Simulation summary

Compound, Symmetry, Case, Theory, Remark, Result
Si(001)-(2×1):Cl at an in-plane strain of +1.5%, -, "reaction Sn (second layer) + Si (top layer) → Sn (top layer) + Si (second layer) (direct exchange between the top two layers; the two bonded atoms swap places directly, with no adatom or vacancy to help), 2.44 nm² surface cell", HSE06-D3(BJ)//r2SCAN+rVV10, not checked against measurements, forward activation energy 3.49 eV; reverse activation barrier Ea(rev) 3.42 eV
single Cl-for-O substitution in a low-density model of amorphous InGaZnO4 at 5.53 g/cm³, -, "oxygen position formerly bound to gallium (1.87 Å) and indium (2.11, 2.24, 2.42 Å), electron chemical potential at the CBM, atomic references ½Cl2 and ½O2", HSE06, a learned potential made the glass; not checked against measurements; one site in one model; includes a lasting rearrangement of the glass, charged-state formation energy (q = +1) 2.55 eV
A-La2O3, -, "vacant lanthanum site, charge -2, spin 1/2, about Cs symmetry, nucleus: O with 1 O at 2.41 Å and 6 La at 2.73 to 2.87 Å, with the most spin", r2SCAN on HSE06 geometries, this charge is never the stable one; the state is in doubt; in a test radical the isotropic part was over 25% off the all-electron value, ¹⁷O hyperfine coupling (Axx + Ayy + Azz)/3 -86.5 MHz; anisotropic part b of the ¹⁷O hyperfine interaction (A∥ = a_iso + 2b) -93.1 MHz
aqueous cleavage of the Si-N bond of Si(NH2)2-NH in the ring Si(NH2)2NH(SiH2NH) (a cluster model of silicon nitride) by F⁻, -, "3 extra explicit H2O, [etchant] = 1 M, associative pathway", ωB97M-V/SMD//B3LYP-D4, this method missed its lab check; ωB97M-V's Si-N barriers are far below those from measured etch rates, ΔE‡_elec(gas) contribution to ΔG‡ (25 °C) -59.4 kJ/mol; continuum solvation term of the activation Gibbs energy ΔG‡ at 25 °C 42.3 kJ/mol; contribution of the zero-point energy change to the free energy of activation at 25 °C 12.4 kJ/mol; thermal enthalpy correction to ΔG‡ (excluding ZPE) at 25 °C -4.1 kJ/mol; entropy correction (-TΔS) to the Gibbs activation energy at 25 °C 63.4 kJ/mol
"OH-terminated SiO2(101) (α-cristobalite, single silanols, 4.9 OH nm⁻²)", -, "etch step (*CH2)SiF2(CH3) + HCl(g) → *CH3 + SiClF2(CH3)(g) (HCl breaking the last Si-C back bond), 1.63 nm² surface cell", r2SCAN+rVV10, this method missed its lab check on barriers, intrinsic activation barrier (referenced to the adsorbed reactants) 1.76 eV; transition-state energy minus the sum of the isolated reactant energies 1.29 eV; backward barrier from the surface-bound products 2.36 eV
aqueous cleavage of the Ge-O bond of Ge(OH)3-OH by H2O2 (keeping its O-O bond), -, "3 extra explicit H2O, [etchant] = 1 M, associative pathway", LC-ωPBE-D3(BJ)/SMD//B3LYP-D4, this method missed its lab check, "Gibbs free energy barrier at 25 °C (largest rise from the reactants or any preceding minimum) 69.0 kJ/mol; log₁₀(k_TST/s⁻¹) per bond (25 °C, [etchant] = 1 M) 0.7"
"Al0.75Sc0.25N with 16.7% cation-site Y doping in the layered-hexagonal (h-BN-type) phase, layers held planar", -, "-2% biaxial strain relative to the wurtzite phase's (0001) plane, one Al28Sc12Y8N48 SQS cell", r2SCAN+rVV10, -, average Bader charge per Al atom 2.50 e; average Bader charge per Y atom 1.93 e; average Bader charge per Sc atom 1.85 e; average Bader charge per N atom -2.24 e
the aqueous equilibrium [Ru(H2O)6]³⁺ + C2O4²⁻ ⇌ [Ru(C2O4)(H2O)4]⁺ + 2 H2O, -, "ligand, in any protonation state: oxalate", r2SCAN-D4/SMD//B3LYP-D4 with no outer waters, the same calculation in ωB97M-V/SMD missed its lab check; the method's mean absolute error on like measurements is 8.8 log units, log10 K_assoc at T = 25 °C 28.2
Si on the Sc site at the Σ11 (113)[1-10] symmetric tilt grain boundary in L1_2 Al3Sc, -, "solute at its minimum-energy site, area per solute 1.11 nm²", r²SCAN, -, shortest Si–Al interatomic distance involving the solute 2.46 angstrom; shortest Si–Sc interatomic distance involving the solute 2.73 angstrom; Bader charge of solute Si -2.16 e; V_Voronoi of the Si solute 16.9 Å³
single Br atom on a freestanding 1H-WS2 monolayer with one S vacancy in the top surface, -, where it lands from below, rev-vdW-DF2 on r2SCAN+rVV10 geometries, -, M_tot (spin) 1 Bohr magnetons
V_O + 2 F near the a-Al2O3/a-InGaZnO4 interface, -, distance from interface 2 into the amorphous InGaZnO4: 6.6 Å, HISS, one site in one model; a lower structure may be missing; not checked against measurements, "total binding energy with respect to 2 isolated F atoms (positive = stable), Fermi level at the a-InGaZnO4 valence band edge 3.06 eV; passivation energy gain relative to 2 free F atoms (positive = bound), for a midgap Fermi level in a-InGaZnO4 6.61 eV"
dissociation of GeCl3(NSi2H6)⁻ into GeCl2(NSi2H6)⁻ and Cl in the gas phase, -, -, ωB97M-V//ωB97X-D3(BJ), not checked against measurements, ΔE_diss(0 K) 1.97 eV
amorphous ternary oxide containing indium and zinc in a mole ratio of 1 to 5, -, "O atom (bonded to 1 In and 3 Zn; 3.16 Å from the defect) at interstitial H (charge +1; as a hydroxyl; nearest metals Zn at 2.5 Å, Zn at 2.5 Å, Zn at 2.5 Å, Zn at 2.6 Å and Zn at 2.7 Å)", LAK on r2SCAN geometries, such values missed their lab check; a learned potential made the glass, ¹⁷O quadrupolar coupling constant C_Q -1.87 MHz
diamond-cubic Ge, -, "vacancy, at the measured lattice, charge -2, spin 1, about C3v symmetry, nucleus: Ge with 4 Ge at 2.45 to 2.47 Å, 4.27 Å from the atom with the most spin, mean of 6 alike", DD-PBE0 on HSE06 geometries, the ground state is unsure; probably depends on the cell's size; sensitive to the k-mesh; the isotropic part lacks core polarization, ⁷³Ge isotropic HF parameter a -2.90 MHz; b(⁷³Ge) (hyperfine tensor with A∥ = a + 2b) -0.99 MHz
MoSi2, I4/mmm, rhenium substituting for silicon, RPBE + defect scattering theory, "not checked against measurements; only the initial slope, as a whole at.% may add far less; may not be converged with the cell's size; spin-orbit coupling would change it", direction-averaged residual resistivity per atomic percent in the dilute limit 99.5 μΩ cm per at.%
"GaN(0001), with OH on three in four of the top Ga atoms and H2O on the rest", -, "etch step *Ga + *OH + HCl(g) → *Ga-Cl + H2O(g) (HCl turning OH into H2O), 1.05 nm² cell", r2SCAN+rVV10, "not checked against measurements; a better way to the gas may need less; other bonds change too; the polar slab has an unscreened field; the surface is metastable, as it has a lower form", energy change on desorption of the gaseous product 0.52 eV
Br⁺ fragment ion production via e⁻ + CF2Br2 → CF2Br + Br⁺ + 2e⁻ in the gas phase, -, -, r2SCAN-D4//ωB97X-D3(BJ), -, thermochemical threshold Eth(0 K) 14.45 eV
Mn_W defect in a free-standing 2H-WS2 monolayer, -, -, rev-vdW-DF2, such values missed their lab check, "charge-state transition level (-/2-) referenced to the VBM 2.67 eV; charge-state transition level (-/2-) under the CBM -0.81 eV; Fermi-level position of the -1/-2 charge-state transition, with the vacuum level as zero -3.26 eV"
Hf in place of one Si atom 3.0 Å below the Co/Si-terminated CoSi(100) surface, -, -, RPBE on rescaled rev-vdW-DF2 geometries, the same calculation in rev-vdW-DF2 missed its lab check on pure metals, segregation energy relative to the equivalent site 4.4 Å below the surface (negative if this site is favored) -0.13 eV
gaseous Ni(dmamp)2, -, name: bis(1-dimethylamino-2-methyl-2-propoxo)nickel, binary-encounter-Bethe (BEB) theory on Hartree-Fock orbitals with an ωB97M-V threshold, not checked against measurements; Hartree-Fock's electronic state may differ from DFT's, total cross section for ionization by electron impact at 50 eV 35.3 Å²; total cross section for ionization by electron impact at 70 eV 38.9 Å²; total cross section for ionization by electron impact at 100 eV 39.2 Å²; total cross section for ionization by electron impact at 200 eV 32.9 Å²; total cross section for ionization by electron impact at 500 eV 20.2 Å²; total cross section for ionization by electron impact at 1000 eV 12.5 Å²
BiCl3 on an otherwise clean Cu(111) surface, -, "intact molecule, surface coverage 1.14 nm^-2", rev-vdW-DF2, "at best metastable, as a reacted form is lower in r2SCAN+rVV10", shortest bond length between an Cl atom of the adsorbate and an Cu atom of the surface 2.45 angstrom
third intermediate in the aqueous cleavage of the Si-N bond of Si(NH2)3-NHSiH3 (a cluster model of silicon nitride) by two HF, -, "3 further explicit waters, etchant at 1 mol/L, its parts already together, associative path; at this point: adduct", ωB97M-V/SMD//B3LYP-D4, -, WBI of the Si–N bond to the leaving group 0.65; intrinsic atomic orbital (IAO) charge on the Si center 1.80 e; partial charge on the leaving nitrogen from intrinsic atomic orbital analysis -1.20 e
SiH3 adsorbed on bare Ir(111), -, "coverage 0.98 per nm², intact", vdW-DF2, "at best metastable, as a reacted form is lower in r2SCAN+rVV10", shortest bond length between an Si atom of the adsorbate and an Ir atom of the surface 2.45 angstrom
a-ZrO2 between two TiN(001) contacts (5.2 extra O/nm²), -, Zr atom (bonded to 7 O at 2.06 to 2.34 Å and 1 N at 2.64 Å; 2.5 Å into the amorphous ZrO2 from the electrode's outer plane) in a stack, r2SCAN ΔSCF, atoms' shifts narrowly missed their lab check; one small model of the interface; the oxide's binding energies are probably too high, "ΔBE (Zr 3d, Fermi-referenced solid minus vacuum-referenced ZrF4 gas) -9.27 eV"
scission of surface-bound Co(CH3)Cl into surface-bound CoCl and CH3 on the Al/Co termination of CoAl(110), -, -, harmonic transition-state theory on RPBE//rev-vdW-DF2, the program warned about an electronic state, "log10 of the site-normalized backward rate constant in s⁻¹ at unit coverages, 300 °C 5.2"
TiCl2 adsorbed on Si/Ti-terminated Ti5Si3(0001), -, -, rev-vdW-DF2, "the program warned about an electronic state; some starts fell apart, so it may be short-lived", "net QTAIM charge on the adsorbate -0.10 e; work-function difference between the surface with and without the adsorbate, one adsorbate per 1.44 nm² 0.11 eV; wavenumber of the stiffest harmonic adsorbate mode 305 cm^-1"
La3Os, Pnma, "geometry optimized at the r²SCAN level, axis convention c < a < b", HSE06, -, a-axis ρ₀λ figure of merit in the constant-mean-free-path approximation 33.7 ×10⁻¹⁶ Ω m²; ρ₀λ product along b (constant mean free path approximation) 28.3 ×10⁻¹⁶ Ω m²; ρλ along the c axis at constant λ 42.7 ×10⁻¹⁶ Ω m²; constant-mean-free-path ρλ (harmonic mean over the three principal axes) 33.9 ×10⁻¹⁶ Ω m²
amorphous In-Zn oxide (In:Zn = 5:1), -, "In atom (neighbours O at 2.02, 2.08, 2.13, 2.14 and 2.28 Å; nearest metal Zn at 3.03 Å; 2.6 Å from the defect) at an O vacancy (charge +2; the missing O was bonded to 4 In; nearest metals In at 2.3 Å, In at 2.5 Å, In at 2.6 Å, In at 2.7 Å and Zn at 3.2 Å)", r2SCAN ΔSCF, "not checked against measurements; a learned potential made the glass; without the cell's charged background, about 0.2 eV higher per unit of positive charge", In 3d XPS binding energy shift vs. the mean over In atoms in the defect-free film -0.08 eV
clean Si(001)-2×1 with −3.0% in-plane biaxial strain, -, "neutral Ge atom on Si's site, 2.22 nm² surface cell", r2SCAN+rVV10, -, average Ge–host bond length for Ge in the sixth atomic layer 2.36 angstrom; mean length of the Ge atom's bonds to the host (in the ninth atomic layer) 2.36 Å
C at the coincidence interface between Ir(111) and bilayer graphene, -, "solute density one per 0.83 nm², 13:16 coincidence cell, 13.9° rotation, graphene strained by -0.5% and -0.5%", r2SCAN+rVV10, "the same calculation in r2SCAN missed its lab check; an idealized interface, with no sites tried inside the graphene; may not be fully relaxed", "effect of solute on work of separation, per solute atom, Rice-Wang (positive = cohesion-enhancing, negative = embrittling), Ir-side fracture surface carrying the solute -0.18 eV; segregation-induced change in ideal work of fracture per unit area, solute ending up on the Ir fracture surface -0.03 J m-2"
substitutional N at the O site in amorphous In2O3, -, site average, HISS, "a learned potential made the glass; not checked against measurements, and a related check on crystals missed; a single hole may be bound too weakly", effective U of the defect 0.14 eV
monoclinic HfO2(010) between W(110) electrodes with 5.6 more O per nm², -, O atom (bonded to 1 Hf at 2.11 Å and 3 W at 2.12 to 2.18 Å; 2.8 Å from the defect's centre; 1.2 Å outside the electrode's outer plane) at a W vacancy (in the electrode's outer plane) in a stack, r2SCAN ΔSCF, atoms' shifts narrowly missed their lab check; one small model of the interface, ΔEB(O 1s) relative to the same atom in the defect-free system 0.86 eV